LDA predicts that L12 Pt3Ag in Pm-3m (+0.5% uniaxial strain along [110]) has a mean Fermi velocity of 4.176 10⁵ m/s.
TPSS gives V2C (divanadium carbide) in P-3m1 (remark: doubtful) a mean Fermi velocity of 2.143 10⁵ m/s.
PBEsol predicts that WCo2Ni in P4/mmm (uniaxially strained by +2.4% along [001]) has a mean Fermi velocity of 2.395 10⁵ m/s, an energy relative to the unstrained cell of 5.588 meV/atom and a uniaxial stress, positive in tension of 6.653 GPa.
r2SCAN predicts that PdAgGa2 in P4/mmm (remark: doubtful) has a mean Fermi velocity of 9.141 10⁵ m/s.
PBEsol predicts that Ni2MnGa in I4/mmm (P = 5 GPa) has a mean Fermi velocity of 4.198 10⁵ m/s, a largest spin moment on one atom of 3.154 μB, a magnetocrystalline anisotropy (positive for an easy axis) of -0.117 meV/atom, a magnetocrystalline anisotropy per volume (positive for an easy axis) of -1.656 MJ/m³ and an orbital moment of the most magnetic element of 0.024 μB. Measurements on Ni2MnGa (L2_1, Fm-3m) at ambient pressure find an ordered moment of 2.74 μB (for Mn, extrapolated to 0 K by fit, polarised neutron scattering). Measurements on Ni2MnGa (martensite) at ambient pressure find a magnetic anisotropy constant of 0.117 MJ/m³.
LAK gives AgInSeTe in R3m (remark: doubtful) a mean Fermi velocity of 3.193 10⁵ m/s.
WC gives InBPSb in Pmmm (remark: doubtful) a mean Fermi velocity of 9.321 10⁵ m/s.
HSE06 gives CdZn in Pm-3m (remark: doubtful) a mean Fermi velocity of 16.88 10⁵ m/s.
rSCAN gives TiRh in P4/mmm (uniaxially strained by -3% along [001]) a mean Fermi velocity of 3.414 10⁵ m/s.
BEEF-vdW gives AgBi2Sb in Pmmm (remark: doubtful) a mean Fermi velocity of 7.173 10⁵ m/s.
r2SCAN predicts that L12 Ni3Sn (-0.5% equibiaxial strain in (001)) has a mean Fermi velocity of 1.534 10⁵ m/s, an energy relative to the unstrained cell of 0.563 meV/atom and a mean in-plane stress, positive in tension of -1.316 GPa.
r2SCAN predicts that BaSrIrMg in R3m (+2.4% biaxial (0001) strain at constant perpendicular cell length) (remark: doubtful) has a mean Fermi velocity of 3.729 10⁵ m/s.